First-principles data

| compound | symmetry | functional | result |
|---|---|---|---|
| YNiAl4 | Cmcm | DFT (r2SCAN) | phonon-limited resistivity at 300 K along the best direction in r2SCAN 12.21 μΩ cm |
| AgCd5 | Cm | DFT (r2SCAN) | phonon-limited resistivity at 300 K along the best direction in r2SCAN 5.63 μΩ cm; ratio of the highest to the lowest resistivity by direction in r2SCAN 1.08; phonon-limited resistivity at 77 K by Ziman's formula in r2SCAN 1.30 μΩ cm; rise of the phonon-limited resistivity with temperature at 300 K in r2SCAN 0.341 % per K; Drude lifetime of the electrons at 300 K in r2SCAN 15.0 fs; plasma energy in r2SCAN 7.41 eV |
| DyIr2Si2 | P4/nmm | DFT (r2SCAN) | phonon-limited resistivity at 300 K along the best direction in r2SCAN 31.37 μΩ cm |
| Y3As2Se | Immm | DFT (r2SCAN) | phonon-limited resistivity at 300 K along the best direction in r2SCAN 16.31 μΩ cm; ratio of the highest to the lowest resistivity by direction in r2SCAN 1.07; phonon-limited resistivity at 77 K by Ziman's formula in r2SCAN 2.40 μΩ cm; rise of the phonon-limited resistivity with temperature at 300 K in r2SCAN 0.365 % per K; Drude lifetime of the electrons at 300 K in r2SCAN 15.9 fs; plasma energy in r2SCAN 4.26 eV |
| LaThN2 | R-3m | DFT (r2SCAN) | phonon-limited resistivity at 300 K along the best direction in r2SCAN 23.25 μΩ cm |
| Pr2Ir3Al9 | Cmcm | DFT (r2SCAN) | phonon-limited resistivity at 300 K along the best direction in r2SCAN 27.99 μΩ cm |
| Ti3AlC2 | P6_3/mmc | DFT (r2SCAN) | phonon-limited resistivity at 300 K along the best direction in r2SCAN 12.36 μΩ cm; ratio of the highest to the lowest resistivity by direction in r2SCAN 5.21; phonon-limited resistivity at 77 K by Ziman's formula in r2SCAN 1.03 μΩ cm; rise of the phonon-limited resistivity with temperature at 300 K in r2SCAN 0.457 % per K; Drude lifetime of the electrons at 300 K in r2SCAN 26.6 fs; plasma energy in r2SCAN 3.29 eV |
| Sr2Ag3In | Cm | DFT (r2SCAN) | phonon-limited resistivity at 300 K along the best direction in r2SCAN 28.93 μΩ cm |